- H-saturated Si(001)-(2×1) surface, reaction Ga(CH3)3(g) + H* → Ga(CH3)2* + CH4(g) (exchange with a surface group; the two bonds swap partners) at a surface Si atom, 2.36 nm² cell: HSE06-D3(BJ)//r2SCAN+rVV10 (remark: not checked against measurements) adsorption energy prior to reaction (negative values indicate binding) -0.54 eV, net energy change from isolated reactants to isolated products -1.07 eV, E(adsorbed products before desorption) − E(separated reactants) -1.24 eV, energy cost of releasing the product molecule from the surface into the gas phase 0.17 eV
- F-terminated α-quartz SiO₂(0001) (9.7 F/nm²), etch step (*O)2SiF2 + FNO(g) → (*O)SiF3 + *ONO (FNO breaking the Si-O back bond), 1.44 nm² cell: RPBE//r2SCAN+rVV10 (remark: not checked against measurements) pre-reaction adsorption energy (negative = favorable) 0.15 eV, product energy minus the sum of the isolated reactant energies 0.93 eV
- hydroxylated m-ZrO₂(001) with 7.5 bridging OH groups per nm², reaction O-H* + ZrCp(NMe2)3 → O-Zr(C5H5)(NMe2)2* + HNMe2 (first ligand exchange), 1.07 nm² cell: RPBE//r2SCAN+rVV10 (remark: not checked against measurements) adsorption energy prior to reaction, negative for binding 2.13 eV, E(separated products) − E(separated reactants) 0.56 eV, reaction energy ΔE, separated reactants → separated products, at the most favorable site found 0.26 eV, energy of reaction from isolated reactants to adsorbed products, before any product desorbs 1.97 eV
- H-terminated 4H-SiC(0001) (one H per surface Si atom), etch step (*C)3SiH + HCl(g) → (*C)2SiHCl + *CH (HCl breaking the Si-C back bond), 0.98 nm² cell: HSE06-D3(BJ)//r2SCAN+rVV10 with a ωB97M-V cluster correction (remark: not checked against measurements; on the hexagonally stacked one of this polytype's two terraces) pre-reaction adsorption energy (negative = favorable) -0.13 eV, product energy minus the sum of the isolated reactant energies 1.10 eV